Computed values

CrNbO4 in Pbcn
functional: PBEsol+U
high-frequency relative permittivity: 7.36
wavenumber of the lowest optical phonon at the Γ point: 89 cm⁻¹
ω_max(Γ) with LO–TO splitting: 818 cm⁻¹
lowest IR-active phonon frequency: 104 cm⁻¹
static birefringence Δn(0): 3.76

D022 Ga3Nb
functional: DFT (r2SCAN)
K0: 137 GPa

AlSi3C3N in Pmn21, no. 31
functional: hybrid DFT (HSE06)
calculated Eg^dir: 2.35 eV
crystallographic density Dx: 3.24 g cm⁻³

MgTe in R-3m, no. 166, (01-18) slab
functional: r²SCAN+rVV10
surface energy: 0.55 J/m2

Y2Si7O2 in R-3m, no. 166
functional: DFT (PBEsol)
average volume per atom: 18.2 A^3/atom

Ge4Mo3N9 in P63/mmc, no. 194
functional: DFT (r2SCAN)
minimum plasma frequency over polarization directions: 0.00 eV
second-largest principal plasma energy ħω_p as a fraction of the largest: 1
fraction of incident solar radiation absorbed by a flat surface: 70 %
visible light transmission (VLT) at 200 nm film thickness: 2 %
−ε1/ε2 at 555 nm: 0.00
optical reflectance for 555 nm light: 33 %

HfOS in I4/m, no. 87, carriers: electrons
functional: hybrid DFT (HSE06)
minimum vertical separation between the two lowest conduction bands near the CBM (HSE06, up to 5 eV): 0.37 eV
limited electron m*_DOS (HSE06): 1.73 m0

ZnTi3N in Pm-3m, no. 221
functional: DFT (PBEsol)
average volume per atom: 13.4 A^3/atom

TlAlP2 in I-42d
functional: DFT (r2SCAN)
modulus of rigidity (G): 39 GPa
modulus of elasticity: 99 GPa

w-BN in P63mc, carriers: holes
functional: full matrix elements in PBEsol, on HSE06's bands
hole mobility μh (full matrix elements): 540 cm² V⁻¹ s⁻¹

KBaTiTaO6 in R3m
functional: DFT (r2SCAN)
K0: 130 GPa

Cu3GeTa2NbO11 in C2/c
functional: DFT (r2SCAN)
average volume per atom: 11.1 A^3/atom

2H-SiC in P63mc, temperature: 300
functional: Boltzmann equation in the hybrid HSE06
direction-averaged lattice thermal conductivity κ_lat at 300 K from the HSE06 phonon BTE: 529.87 W m⁻¹ K⁻¹
lattice thermal conductivity along the least conductive direction at 300 K (BTE, HSE06): 481.47 W m⁻¹ K⁻¹
ratio of maximum to minimum directional lattice thermal conductivity at 300 K from the Boltzmann transport equation with HSE06: 1.15
mean ratio of phonon linewidth to phonon frequency at 300 K from the Boltzmann equation with HSE06 force constants: 0.13 %
off-diagonal share of the lattice thermal conductivity at 300 K in an HSE06 BTE calculation: 0.01 %
experimental value: SiC (4H, P63mc): thermal conductivity 4.9 W/(cm K) (300 K)

Ta7LaO19 in Amm2, no. 38
functional: DFT (r2SCAN)
average volume per atom: 12.7 A^3/atom

Re5La3O22 in R-3, no. 148
functional: r²SCAN0
calculated Eg^dir: 3.00 eV
crystallographic density Dx: 5.79 g cm⁻³
energy above the convex hull of competing phases: 71 meV per atom

Mg2NaSi4As7 in P21, no. 4
functional: DFT (LDA)
magnetization M: 0.00 μB per atom

Al5IrCo3Fe4Si3 in R3m, no. 160, spin-orbit: if heavy
functional: the Boltzmann equation for a metal (on r²SCAN's electron-phonon coupling, with PBEsol's spin-orbit correction)
ρph(300 K) from r2SCAN with any SOC correction: 3.32 μΩ-cm
phonon-limited resistivity at 300 K along the most conductive direction (r2SCAN, with any spin-orbit correction): 3.32 μΩ-cm
ρ_max/ρ_min over directions (r2SCAN, SOC-corrected where applicable): 1.01
electron λ_mfp (300 K, r2SCAN, any SOC correction applied): 81.7 nm
τ_Drude (300 K, r2SCAN, SOC-corrected where applicable): 115.4 fs
r2SCAN square-wire resistivity ρ (w = 8 nm, T = 300 K, any SOC correction included): 31.9 μΩ-cm

In2Si2O5 in Pbcn
functional: hybrid DFT (HSE06)
calculated band gap Eg: 0.84 eV

wurtzite MgS
functional: DFT (r2SCAN)
E_f: -1.66 eV/atom
experimental value: MgS (Fm-3m): formation enthalpy -346 kJ/mol, or -1.793 eV/atom (298.15 K)

half-Heusler PtTiGe in F-43m, no. 216, temperature: 300
functional: DFT (r2SCAN)
κL along c at 300 K (r2SCAN-BTE): 27.16 W m⁻¹ K⁻¹
r2SCAN isotope effect P = (κ_pure − κ_nat)/κ_nat on the lattice thermal conductivity at 300 K: 3.5 %

PdCuO2 in I41/amd, no. 141
functional: r²SCAN+U
largest atom-resolved magnetic moment: 0.63 μB
saturation magnetization: 0.00 T
magnetic energy difference ΔE = E_other − EFM (lowest-energy other order): -25.7 meV per magnetic atom

Tl2NaCl3 in Cmmm, no. 65
functional: Meep, on r²SCAN with the gap of HSE06
extinction ratio of the wire grid at 193 nm: 25.3 dB
wire-grid polarizer transmittance at 193 nm: 28 %

Li4RhH5 in I4/m
functional: anisotropic Eliashberg theory in PBEsol
Tc obtained by solving the anisotropic Eliashberg equations: 5.9 K

Al4NiNdGe2 in R-3m, no. 166
functional: DFT (r2SCAN)
RMS Fermi velocity vF,rms: 6.97 10⁵ m/s
ωp,mid/ωp,min: 1.4